Task: estimate the DFT (r2SCAN) result for La₃YIn₁₂ (space group P4/mmm, No. 123).
Answer: unscreened Drude plasma energy 5.45 eV, unscreened plasma energy (minimum over polarisation directions) 5.35 eV, lowest-energy plasmon 11.86 eV, negative of the ratio of the real to the imaginary part of the permittivity at 633 nm 0.81, αs (opaque sample) 28 % and VLT (10 nm film) 20 %